Compound, Space group, Method, Wavelength of the dip in R(λ) [nm], dip reflectance [%]
BaSrIr2Si2, "P4mm, #99", r2SCAN+rVV10, 410, 26
La4AsTe2S, P2/m, r2SCAN+rVV10, 650, 11
LaIr2GeP, "P4/nmm, #129", r²SCAN, 480, 39
Y4Zn3Sn, R-3m, r²SCAN, 460, 51
YCr2Si2, "I4/mmm, #139", r²SCAN, 460, 40
BaMgPt, P4/nmm, r²SCAN, 460, 39
BaPd2Sb2, "P21/m, #11", r2SCAN+rVV10, 480, 24
La5SnSb4, I4/m, r2SCAN+rVV10, 550, 32
ScTiO, "P4/nmm, #129", r²SCAN, 420, 31
AgZnAl2, R-3m, r²SCAN, 540, 74
CaGaSi, "P-6m2, #187", r²SCAN, 650, 27
ScPd2In4, "P4/mmm, #123", r²SCAN, 440, 44
Y2ScRhGa3Ge2, Amm2, r²SCAN, 390, 49
YNb2Co2, "I4/mmm, #139", r²SCAN, 630, 49
Sr2Au7Sn, "P-4m2, #115", r²SCAN, 410, 38
SrPtSi3, "I4mm, #107", r²SCAN, 510, 42
Mg6RhAu2, "P-3m1, #164", r²SCAN, 740, 65
Sc2Pd2Sn, "R-3m, #166", r²SCAN, 470, 47
ScZn4Ga2, Cmmm, r²SCAN, 650, 59
HfTcSn, "I4/mmm, #139", r²SCAN, 450, 47
Ca2Ni3Zn, P63/mmc, r²SCAN, 400, 49
Co2SnGe, "P21/c, #14", r²SCAN, 490, 41
CaYAuZn, "F-43m, #216", r²SCAN, 570, 39
Nd2Zn5Pb, "Cmcm, #63", r²SCAN, 600, 49